When a tungsten atom occupying a cadmium lattice site in greenockite (CdS) (under the most favourable growth conditions for the dopant, Δμ_W = 0 eV and Δμ_Cd = -0.2 eV relative to the elemental phases) is calculated with r2SCAN+rVV10 with HSE06 band edges (remark: not checked against measurements), the ΔE_f(q = +2) with the Fermi energy at the VBM is 0.03 eV, the ΔE_f(q = +1) with the Fermi energy at the VBM is 1.82 eV and the energy of defect formation with the Fermi level at the gap centre is 2.26 eV.
When the aqueous cleavage of the Si-O bond of Si(CH3)3-OSi(OH)3 (a cluster model of a silylated oxide or low-k film) by H2O2 (keeping its O-O bond) (explicit solvation by 3 further H2O, 1 mol dm⁻³ etchant, by an associative mechanism) is calculated with B3LYP-D4/C-PCM (remark: this method missed its lab check), the ΔG at 25 °C from the lower to the upper of the two points defining the ωB97M-V barrier is 145.1 kJ/mol.
When an In atom (with a share of the trapped electrons; neighbours O at 2.15, 2.17, 2.19 and 2.30 Å; nearest metal In at 2.91 Å; 2.95 Å from the defect) at interstitial H (charge -1; as a hydroxyl; nearest metals Zn at 2.5 Å, Ga at 2.5 Å, In at 2.8 Å, Zn at 2.8 Å and In at 3.0 Å) in a-In–Ga–Zn–O with cation ratio In:Ga:Zn = 2:2:1 is calculated with r²SCAN (remark: a learned potential made the glass; metals trap two of the electrons, and in HSE06 such forms are almost never as stable as charge +1), the n_s(defect) − n_s(no defect) within the same atom's sphere is 0.10.
We ran PBEsol ΔSCF on r2SCAN+rVV10 geometries on a Cl atom (in Cl4W; bonded to W; Cl-W 2.25 Å; one of 2 alike) of the adsorbed product of the step O-H* + WCl5 → O-WCl4* + HCl on silanol-terminated SiO₂ (α-cristobalite, (101) face) with 4.9 single ≡Si–OH sites per nm² (θ = 0.61 nm⁻²) (remark: not checked against measurements; the product may have lower forms; less sure, as electrons probably drifted into a level that the hole pulls down) and found that its Cl 2p3/2 core-level shift with respect to H-bound Cl in gaseous HCl is -1.80 eV.